{"formula": "alpha-Ga2O3", "sg": "R-3c", "case": "Si on Ga's site, charge +1, no free-carrier scattering, 1e20 defects/cm³, averaged over directions", "xc": "HSE06 (partly with r2SCAN force constants) + T-matrix and Boltzmann transport", "remark": "the same calculation in r2SCAN missed its lab check on dopants that give free carriers", "phonon thermal conductivity at room temperature with the defect's mass mismatch but unchanged force constants [W/m·K]": 14.4}
{"formula": "clean Cu(111) surface", "case": "reaction HfCp(NMe2)3 → Hf(C5H5)(NMe2)2* + NMe2* (HfCp(NMe2)3 = (cyclopentadienyl)tris(dimethylamido)hafnium) at a full inhibitor layer of acetylacetone (enol) (bound by Hacac → C5H7O2* + ½ H2; 2.7 per nm²), less one molecule per cell,, A = 1.48 nm² per cell", "xc": "rev-vdW-DF2//r2SCAN+rVV10", "remark": "not checked against measurements; an unconfirmed saddle; the inhibitors move aside, over an unknown barrier", "ΔE‡ relative to the separated reactants [eV]": 0.52, "energy barrier with respect to the adsorbed state [eV]": 1.45, "ETS(inhibited) − ETS(uninhibited), each at its best site [eV]": 0.72}
{"formula": "F-doped 180° (010) domain wall (F on the O site) in the polar orthorhombic Pca2_1 phase of HfO2", "case": "no sign change of the tetragonal X2⁻ mode, polar layers in register, net charge +1, defect at fractional position (0.25, 0.25, 0.25) of the nonpolar parent, O site with CN = 4, wall area 53 Å² per defect, wall migration by the shift-inside path (O stays in its cation tetrahedron)", "xc": "r2SCAN+rVV10", "remark": "not checked against measurements", "domain-wall motion barrier without the defect, for the same wall area [eV]": 0.264}
{"formula": "low-density non-crystalline InGaZnO4 (mass density 4.75 g/cm³)", "case": "Zn atom (bonded to 4 O at 1.90 to 2.22 Å), pristine structure from quench run 5", "xc": "r2SCAN with semicore states", "remark": "such values missed their lab check; a learned potential made the glass; the sign means little, as η is near 1", "zinc-67 quadrupolar coupling C_Q [MHz]": 23.8}
{"formula": "In-Zn-O in the amorphous phase (In:Zn at. ratio 1:5)", "case": "O atom (bonded to 3 Zn; to 1 In and 3 Zn without the defect; 1.58 Å from the defect) at interstitial H (charge -1; as a hydroxyl; nearest metals Zn at 2.3 Å, Zn at 2.3 Å, In at 2.5 Å, Zn at 2.6 Å and Zn at 2.6 Å)", "xc": "DFT-r2SCAN", "remark": "such values missed their lab check; a learned potential made the glass; it may ionize in a larger cell; metals trap two of the electrons, and in HSE06 such forms are almost never as stable as charge +1; includes a lasting rearrangement of the glass", "¹⁷O C_Q [MHz]": 2.55, "quadrupole asymmetry parameter η": 0.81}
{"formula": "bilayer of α-In2Se3-type In2S3 (fourfold side down) sliding from AbBcA BaAcB to AbBcA CbBaC stacking", "case": "sites labeled bottom to top, uppercase for anions and lowercase for cations", "xc": "optB86b-vdW", "remark": "not checked against measurements; rough, as the gap is nearly or fully closed; a layer's own planes slip at some shifts, so it may keep its form only by symmetry; sensitive to the choice of valence shells", "interlayer binding energy (in AbBcA BaAcB stacking) [meV/Å²]": 19.62, "peak interlayer shear stress (out of AbBcA BaAcB stacking) [MPa]": 354}
{"formula": "hydroxylated m-HfO2(-111) surface (OH coverage: 2.3 nm⁻² terminal, 2.3 nm⁻² bridging)", "case": "band of the bend of CH bonded to two C (the 4th highest in wavenumber of 9 such; 2 modes per cell) at the reacting site after the step OH* + aniline → NHPh* + H2O, in-plane cell area of 1.3 nm²", "xc": "DFT-PBEsol", "remark": "not checked against measurements; the product may have lower forms", "IR intensity per cell with the field normal to the surface [km/mol]": 2.0}
{"formula": "the gas-phase dissociative electron attachment e⁻ + B(NH3) → B⁻ + NH3", "xc": "r2SCAN-D4//ωB97X-D3(BJ)", "remark": "not checked against measurements; the neutral has a lower form", "reaction threshold energy from thermochemistry at 0 K [eV]": 0.17}
{"formula": "α-cristobalite SiO2(101) with 4.9 single silanols per nm²", "case": "C atom (in C4H12NOSi; bonded to 3 H and C; one of 2 alike) of the adsorbed product of the step O-SiH2(NEt2)* + N2O → O-SiH(NEt2)(OH)* + N2 (earlier: SiH2(NEt2)2 binds at O-H and loses NEt2 as HNEt2), coverage 0.61 per nm²", "xc": "r2SCAN+rVV10", "remark": "the product may have lower forms", "bond length d(C-H) [Å]": 1.09, "C–C bond length [Å]": 1.52, "perpendicular height above the outermost heavy atom of the adsorbate-free substrate [Å]": 2.7}
{"formula": "NiSi", "sg": "Pnma", "case": "freestanding 1-nm-diameter nanowire oriented along the [010] direction, longitudinal transport at 300 K, one 22-atom Ni11Si11 unit per period", "xc": "RPBE on rescaled r2SCAN geometries", "remark": "not checked against measurements", "conductance in the ballistic limit (Fermi energy shifted by -0.2 eV) [G₀]": 6.27, "conductance in the ballistic limit (Fermi energy shifted by -0.1 eV) [G₀]": 7.42, "conductance in the ballistic limit (Fermi energy shifted by +0.1 eV) [G₀]": 5.87, "conductance in the ballistic limit (Fermi energy shifted by +0.2 eV) [G₀]": 7.36}
{"formula": "conversion of an adsorbed C5 ring to adsorbed CCCCC on Ru(0001)", "case": "ring-C5: a ring of bare carbon atoms", "xc": "rev-vdW-DF2", "C–C separation in the transition state of the bond undergoing scission [Å]": 1.99, "magnitude of the imaginary frequency at the transition state in the rigid-slab approximation [cm⁻¹]": 392, "net QTAIM charge on the adsorbate in the transition state [e]": -1.53, "ZPE(TS) − ZPE(reactant state) [eV]": -0.04}
{"formula": "Ir", "sg": "Fm-3m", "case": "suspended (100)-oriented film, 0.39 nm in thickness,, 2-atomic-layer-thick film", "xc": "PBEsol on rescaled r2SCAN geometries", "remark": "the relaxation wasn't fully converged; functionals differ widely on its moments", "largest atomic moment, m_max [μ_B]": 0.00}
{"formula": "isolated F⁰–Lu⁰ atom pair", "case": "lowest state found, E(AB) − E(A) − E(B)", "xc": "scalar-relativistic r2SCAN", "remark": "not checked against measurements", "potential energy of interaction with the atoms 0.5 Å apart [eV]": 926.7, "potential energy of interaction with the atoms 0.6 Å apart [eV]": 502.8, "potential energy of interaction with the atoms 0.7 Å apart [eV]": 277.5, "potential energy of interaction with the atoms 0.8 Å apart [eV]": 156.9, "potential energy of interaction with the atoms 0.9 Å apart [eV]": 90.83, "potential energy of interaction with the atoms 1 Å apart [eV]": 53.44}
{"formula": "WC", "sg": "P-6m2", "case": "freestanding 0.46-nm-diameter nanowire oriented along the [10-10] direction, longitudinal transport at 300 K, one 8-atom W4C4 unit per period", "xc": "PBEsol on rescaled r2SCAN geometries", "remark": "not checked against measurements; partly reconstructed from the ideal cut; gapped, so only thermal carriers conduct and the value is very unsure", "conductance in the ballistic limit [G₀]": 0.0012, "specific ballistic conductance Gb/A [×10¹⁵ S/m²]": 0.0005, "ballistic G/A as a fraction of the bulk value": 0.0018, "fraction of bulk conductivity at the same constant scattering time": 0.0005}
{"formula": "TiSi2", "sg": "Fddd", "case": "Ge randomly substituted for Si, 11.9 defects per 100 lattice sites, i.e. 18% of the Si sublattice, static lattice, directionally averaged", "xc": "PBEsol + Kubo-Greenwood", "remark": "not checked against measurements; over 15% unsure, as the sampled cells differ; the extrapolation to zero broadening is over 20% unsure; may be somewhat high, as the method gives the perfect crystal a resistivity too", "residual resistivity ρ0 [micro-ohm cm]": 4.3, "residual resistivity per unit defect concentration [μΩ cm per % of sites]": 0.36}
{"formula": "free-standing (100) slab of antipolar orthorhombic (Pbca) ZrO2 with 6 cation layers", "case": "Miller indices refer to a 10.1 × 5.3 × 5.1 Å cell, 2×1 supercell, clean surfaces", "xc": "one-shot HSE06 on r2SCAN+rVV10 orbitals and geometries", "remark": "not checked against measurements", "surface formation energy (mean of both faces) [J/m^2]": 1.62, "energy with respect to the bulk monoclinic (P21/c) phase [meV per cation]": 506.7, "ΔE_bulk of the parent phase relative to the m-phase (P21/c) [meV per cation]": 54.5}
{"formula": "substitutional O at a top-layer Si site of the Si/Ti-terminated Ti5Si3(0001) surface", "xc": "r2SCAN+rVV10 on rescaled rev-vdW-DF2 geometries", "remark": "the same calculation in rev-vdW-DF2 missed its lab check on pure metals; the slab may have a lower magnetic state; metastable, as the impurity lies lower away from the site", "E_sub (O from H2O(g) − H2(g), Si to Si(s)) [eV]": -1.23, "segregation energy E_seg with respect to the same type of site at a depth of 5.1 Å (negative if this site is favoured) [eV]": -2.64}
{"formula": "the reaction MoCp(CO)2(NO)* → MoCp(CO)(NO)* + CO* on Mo(321)", "xc": "rev-vdW-DF2", "remark": "the barrier may be too low, as DFT didn't follow the whole path; it probably has a faster way to split", "molybdenum-carbon distance in the activated complex (bond being broken) [Å]": 2.65, "magnitude of the imaginary frequency at the transition state in the rigid-slab approximation [cm⁻¹]": 61, "net QTAIM charge on the adsorbate in the transition state [e]": -3.22, "ZPE(TS) − ZPE(reactant state) [eV]": -0.03}
{"formula": "amorphous Si3N4, surface groups: 4.3 NH2/nm² + 4.3 NH/nm²", "case": "reaction [C5H7O2]* + MoCl5 → Cl* + [C5H7O2]MoCl4 at a full inhibitor layer of acetylacetone (enol) (bound by Hacac + NH2* → C5H7O2* + NH3; 3.4 per nm²), less one molecule per cell,, A = 1.16 nm² per cell", "xc": "r2SCAN+rVV10", "remark": "not checked against measurements; its edge-sharing tetrahedra may be unusually reactive; one patch of a glass that a learned potential made; the slab has a lower form", "ΔE‡ relative to the separated reactants [eV]": 1.78, "energy barrier with respect to the adsorbed state [eV]": 3.29, "ΔE, separated reactants → adsorbed products [eV]": -0.25, "reaction energy between isolated reactants and isolated products [eV]": -0.76}
{"formula": "isolated Sc⁰–Y⁰ atom pair", "case": "lowest state found, head-on (180° c.m. scattering), c.m. energies", "xc": "scalar-relativistic PBE0", "remark": "not checked against measurements", "r_min at 1000 eV [Å]": 0.565, "r_min at 3000 eV [Å]": 0.3878}
{"formula": "CHCCH adsorbate on W(110)", "xc": "r2SCAN+rVV10//rev-vdW-DF2", "remark": "the same calculation in rev-vdW-DF2 missed its lab check", "formation energy relative to CH4(g) and H2(g) [eV]": 1.84}
{"formula": "amorphous Ga-Zn oxide (Ga:Zn = 2:1)", "case": "O atom (neighbours Ga at 1.79 Å (which has 4 O), Ga at 1.98 Å (5 O), Ga at 1.98 Å (5 O); 2.69 Å from the defect) at interstitial H (charge -1; as H on metal; nearest metals Ga at 1.7 Å, Ga at 1.8 Å, Ga at 3.2 Å, Ga at 3.3 Å and Ga at 3.6 Å)", "xc": "HSE06 ΔSCF on r2SCAN geometries", "remark": "not checked against measurements; a learned potential made the glass; usually not the lowest form at this charge; includes a lasting rearrangement of the glass; without the cell's charged background, about 0.2 eV higher per unit of positive charge", "O 1s BE shift vs. mean O BE of the defect-free film [eV]": 0.08}
{"formula": "defective α-AlF3(01-12) surface with one AlF3 added as an ad-unit", "case": "ligand transfer F* + Sn(acac)2 → acac* + SnF(acac), which hands acac to the added Al atom (originally bonded to 5 F), surface area of 1.92 nm² per cell", "xc": "RPBE//r2SCAN+rVV10", "remark": "not checked against measurements; the product has a lower form", "ΔE (separated reactants → separated products) [eV]": -0.33, "desorption energy of the volatile product [eV]": 0.73}
{"formula": "cubic Y2O3", "case": "interstitial W atom (W_i)", "xc": "DD-RSH-CAM", "remark": "a lower state may be missing; a further charge may be stable; this method missed its lab check", "highest stable charge state [e]": 6, "minimum stable charge state [e]": 0.00}